DFT results

Task: estimate the DFT (r2SCAN) result for Cs2RbRuF6 in Fm-3m.
Answer: effective density of valence states at 300 K 2.8e+21 per cm³, distance to the next valence band of its spin 0.00 eV and distance to the valence top of the other spin 0.38 eV

Task: estimate the r2SCAN shifted to the HSE06 gap result for RaBe(PO₄)F in Cc.
Answer: onset of direct absorption at 1 per μm 8.32 eV, theoretical onset above band gap 0.70 eV, onset of direct absorption at 10 per μm 9.09 eV, direct absorption at 589 nm 0.00 per μm and efficiency of an ideal solar cell 0.5 μm thick by direct absorption 0.0 %